Calculated properties

[EAM (force field)] CuAuPt4Co2 (space group P4mm), under biaxial strain of +3% in the (110) plane: mean atomic volume = 14 Å³/atom
[DFT-r2SCAN] InVHf2 (space group P4/mmm), under biaxial strain of +1% in the (001) plane: mean atomic volume = 20 Å³/atom
[r2SCAN-L] HfTa3O8 (space group I4/mmm) (remark: doubtful: the cells may differ in a second way, such as a distortion that only some of them made, so their differences needn't come from the stated change): electronic DOS in a window of about ±0.4 eV centered on the Fermi energy = 0.949 states/eV per atom
[DFT-PBEsol] FeGeO3 (space group Cmcm): E_form = -1.3 eV per atom
[DFT-r2SCAN] Al4As3N (space group Pm-3m): crystal density = 4.517 g/cc, mean nearest-neighbour (NN) spacing = 2.516 Å, length of lattice vector a = 5.032 Å, average of the 6 shortest interatomic distances from the Al site = 2.516 Å
[DFT-r2SCAN] hcp Zr: electronic DOS in a window of about ±0.2 eV centered on the Fermi energy = 0.887 states/eV per atom, average band velocity magnitude at EF = 3.384 10⁵ m/s
[GLLB-SC] ZnMg2BN3 (space group P6_3/mmc), under biaxial strain of -0.75% in the (0001) plane: orientationally averaged effective hole mass (harmonic average) = 0.475 m0
[DFT-r2SCAN] CuCaAsF (space group P4/nmm), uniaxial strain ε = -1% along [100]: mean atomic volume = 16 Å³/atom